Compound & Symmetry & System & Method & Remark & Highest phonon wavenumber at q = 0 (without LO–TO splitting) [cm^-1] & measured \\
\hline
CsCu₂BiCl₆ & R3̄ & at a pressure of 1 GPa & PBEsol & without LO-TO splitting & 285 & - \\
Cd2SnGeP4 & I-4 & - & HSE06 & without LO-TO splitting & 375 & - \\
LaTi₂PdRh & I4mm & - & r2SCAN & without LO-TO splitting & 264 & - \\
YSc₆AlN₈ & Cmmm & - & PET-MAD-S 1.6 (machine-learned potential) & without LO-TO splitting & 657 & - \\
Ta2NbWSe6 & R3 & - & r2SCAN & doubtful: it relaxed to a cell whose proportions differ from the given one's by over 8%; without LO-TO splitting & 257 & - \\
SnGeBi2Se5 & R3m & - & LDA & without LO-TO splitting & 200 & - \\
Ba₂PtAu & Amm2 & - & r2SCAN & without LO-TO splitting & 106 & - \\
MgTi₅ & P6̄m2 & at a pressure of 15 GPa & HSE06 & without LO-TO splitting & 347 & - \\
Cu₂SiS₃ & Cmc2₁ & - & SevenNet-l3i5 (machine-learned potential) & without LO-TO splitting & 523 & - \\
hafnium(IV) oxide (HfO₂) & P4₂/nmc & shear strain of +5.4% between the [001] and [110] directions & HSE06 & without LO-TO splitting & 680 & unstrained HfO2 (monoclinic, P21/c): highest zone-centre phonon 774 cm⁻¹ (highest Raman-active mode, Raman spectroscopy) \\
MgHfPtZn & F4̄3m & at a pressure of 10 GPa & r2SCAN & without LO-TO splitting & 301 & - \\
Y₄AsBiSb₂ & Cmmm & (001) in-plane biaxial strain of -3.6%, no out-of-plane cell relaxation & MACE-MPA-0 (machine-learned potential) & without LO-TO splitting & 216 & - \\
AgFe₂IO₆ & R3 & - & SevenNet-0 (machine-learned potential) & without LO-TO splitting & 647 & - \\
Sr₂MgLi & P4mm & - & PBEsol & without LO-TO splitting & 259 & - \\
Al₂In₂PAsSb₂ & Fmm2 & - & PBEsol & without LO-TO splitting & 363 & - \\
K₄SSe & C2/m & constrained to the Tl₄SSe lattice & r²SCAN+rVV10 & without LO-TO splitting & 255 & - \\
CsAcO2 & P63/mmc & - & r2SCAN & without LO-TO splitting & 401 & - \\
Sn₂Cd₃SeTe₄ & R3̄m & constrained to the Sn₂Ge₃SeTe₄ lattice & r²SCAN+rVV10 & without LO-TO splitting & 145 & - \\
Bi₂ScAlO₆ & R3 & (0001) in-plane biaxial strain of +1.5%, no out-of-plane cell relaxation & PBEsol & without LO-TO splitting & 666 & - \\
Mg3Co2Cu & Cmmm & - & r2SCAN & without LO-TO splitting & 339 & - \\
Ba3Lu2O7 & I4/mmm & at 12 GPa & PET-MAD-S 1.6 (machine-learned potential) & without LO-TO splitting & 669 & - \\
ZnCd₂HgS₄ & P4̄2m & - & PET-OMat-S (machine-learned potential) & without LO-TO splitting & 280 & - \\
Cs2MgH4 & I4/mmm & +0.8% uniaxial strain along [100] & HSE06 & without LO-TO splitting & 1038 & - \\
LaYFe₂Ge₂Si₄ & Amm2 & constrained to the LaYRu₂Ge₂Si₄ lattice & SevenNet-l3i5 (machine-learned potential) & without LO-TO splitting & 346 & - \\